According to PBEsol+D3(BJ), the (11-20) AuCu surface (space group P-6m2, #187) (7.1 Å film) has an average DOS within approximately ±0.2 eV of the Fermi level of 0.287 states/eV per atom. At the r2SCAN+rVV10 level, MnRuP2 (space group Pmc21) (remark: doubtful: it includes the strain energy of another functional's geometry) shows an E<sub>f</sub> of -0.56 eV/atom.